First-principles data

Task: estimate the PBE result for a 2D form of InVSe4 [P2/m, #10] (layer number N = 1).
Answer: DOS near EF (about ±0.2 eV) 0.568 states/eV per atom, spin polarization near the Fermi level 42.95 % and maximum spin magnetic moment on a single atom 0.849 Bohr magnetons

Q: What does PBEsol give for a LaPt2GeSi(010) slab [Pmm2, #25] (slab thickness = 6.5 Å)?
A: The DOS near EF (about ±0.2 eV) is 0.671 states/eV per atom.

Q: What does PBE give for an ordered W0.8Mo0.2(010) slab [Fmmm, #69] (slab thickness = 6.7 Å)?
A: The DOS near EF (about ±0.2 eV) is 0.945 states/eV per atom.

Q: What does PBEsol give for a (110) thin film of PdNi (~9 Å thick ({100} of the parent cubic lattice), outermost Pd replaced by Ru)?
A: The DOS near EF (about ±0.2 eV) is 1.410 states/eV per atom, the spin polarization near the Fermi level is -27.01 % and the maximum spin magnetic moment on a single atom is 1.578 Bohr magnetons.

Q: What does PBE give for a (110) thin film of Ni (nickel) (roughly 9 Å in thickness, outermost Ni sites occupied by Pd)?
A: The DOS near EF (about ±0.2 eV) is 1.630 states/eV per atom, the spin polarization near the Fermi level is -72.74 % and the maximum spin magnetic moment on a single atom is 0.751 Bohr magnetons.

Task: estimate the r2SCAN result for a Ta5Nb(100) slab [P2/m, #10] (slab thickness = 11.4 Å).
Answer: DOS near EF (about ±0.2 eV) 1.053 states/eV per atom

Task: estimate the r2SCAN result for a Sr2HfRuO6(100) slab [I4/m, #87] (slab thickness = 11.2 Å).
Answer: DOS near EF (about ±0.2 eV) 0.154 states/eV per atom, spin polarization near the Fermi level -100 % and maximum spin magnetic moment on a single atom 1.074 Bohr magnetons

Q: What does PBEsol give for an ordered Ta0.5Nb0.5Se4(100) slab [P422, #89] (slab thickness = 11.8 Å)?
A: The DOS near EF (about ±0.2 eV) is 0.406 states/eV per atom.

Task: estimate the PBE result for the (010) surface of FeB-type LaSi [Pnma] (5.9 Å film).
Answer: DOS near EF (about ±0.2 eV) 1.033 states/eV per atom

Q: What does LDA give for TiAlO3 [R3c, #161]?
A: The DOS near EF (about ±0.2 eV) is 0.496 states/eV per atom, the spin polarization near the Fermi level is 88.29 % and the maximum spin magnetic moment on a single atom is 0.665 Bohr magnetons.

Task: estimate the PBE result for the (111) surface of fluorite-type CoSi2 [Fm-3m] (9.2 Å film).
Answer: DOS near EF (about ±0.2 eV) 0.695 states/eV per atom

Q: What does PBE give for a (110) thin film of AgCuAl2 (roughly 8 Å in thickness, outermost Ag sites occupied by Ni) (remark: doubtful)?
A: The DOS near EF (about ±0.2 eV) is 0.427 states/eV per atom.